* Cl transfer from adsorbed SiCl₃F to the Si/Ti-terminated C54-TiSi₂(131) surface (unit cell with a < b < c) to give SiCl₂F* and Cl*: rev-vdW-DF2 Si-Cl distance in the transition state (breaking bond) 2.17 Å, magnitude of the transition state's imaginary frequency (rigid slab) 161 cm-1, net Bader charge on the adsorbate in the transition state -0.28 e, zero-point correction to the forward barrier -0.03 eV
* loss of H⁺ from [Sn(C₅H₇O₂)(H₂O)₂]⁺ to give [Sn(C₅H₇O₂)(OH)(H₂O)] in water, ligand, in any protonation state: acetylacetonate: ωB97M-V/SMD//B3LYP-D4 with 12 explicit outer waters (remark: this method missed its lab check; the method's mean absolute error on like measurements is 1.6 log units) pKa at 25 °C 2.9, standard Gibbs energy of reaction at 25 °C 16.4 kJ/mol
* periclase (MgO), Ag_{Mg} center, charge +2, spin 1/2, about D4h symmetry, nucleus: Mg with 6 O at 2.05 to 2.17 Å, 3.03 Å from the atom with the most spin, mean of 8 alike: PBEsol on HSE06 geometries net spin on the atom (in its Voronoi cell) -0.002 electrons
* cubic Ta (No. 229), vacancy-mediated migration of Sb, substitutional on the Ta site, paired with V_Ta: optB86b-vdW on r2SCAN geometries (remark: the same calculation in r2SCAN missed its lab check on differences between solutes) activation energy of diffusion with equilibrium vacancies 3.70 eV, activation energy of diffusion at a fixed vacancy concentration 0.51 eV
* amorphous phase of In-Ga-Zn-O with 2:3:1 cation stoichiometry, O atom (neighbours Ga at 1.86 Å (which has 4 O), In at 2.05 Å (5 O), Ga at 2.23 Å (5 O)), defect-free, melt-quenched sample 6: r2SCAN (remark: not checked against measurements; a learned potential made the glass) initial-state O 1s binding-energy shift (relative to its element's mean in the defect-free film) 0.27 eV
* third transition state in the aqueous cleavage of the Si-O bond of SiF3-OSiH3 (a cluster model of SiO2) by NH2OH (by its O), 3 further explicit waters, etchant at 1 mol/L, associative path; at this point: Si-O forms: ωB97M-V/SMD//B3LYP-D4 Si-O Wiberg bond order (bond to the leaving group) 0.65, intrinsic atomic orbital charge on the central Si 1.98 e, intrinsic atomic orbital charge on the leaving O -1.02 e, Si-O Wiberg bond order (forming bond) 0.06
* β-Si₃N₄, C_{Si}-Ge_{Si}, charge +1, spin 1/2, about C1 symmetry, nucleus: Ge with 4 N at 1.80 to 1.90 Å, part of the defect, 3.34 Å from the atom with the most spin: DD-PBE0 on HSE06 geometries quadrupole coupling eQVzz/h of ⁷³Ge -26.6 MHz, net spin on the atom (in its Voronoi cell) -0.001 electrons
* OH-terminated α-cristobalite SiO₂(101) with 4.9 single Si-OH groups per nm², band of the symmetric C-H stretch of CH3 bonded to O (one mode per cell) at the reacting site after the step O-H* + Hf(MeCp)2Me(OMe) → O-Hf(MeCp)Me(OMe)* + MeCpH, cell area 1.6 nm²: r2SCAN+rVV10 (remark: the product may have lower forms) mean length of the stretching bonds 1.095 Å, Cartesian force constant between the bond's two atoms (along the bond) 29.2 eV/Å²